DFT results

alpha-cristobalite SiO2 (101) surface, single silanol coverage 4.9 /nm², reaction O-InMe(dmp)* + O3 → O-In(dmp)(OOOMe)* (oxidant's insertion; following O-H* + InMe2(dmp) → O-InMe(dmp)* + CH4; the grafted In is bonded to one O of the surface; dmp = 3-dimethylaminopropyl), surface cell area 1.63 nm²; r2SCAN+rVV10 (remark: not checked against measurements; an electron probably moves on adsorption; the surface has already gained unpaired spins); adsorption energy before reaction (negative if bound) -0.81 eV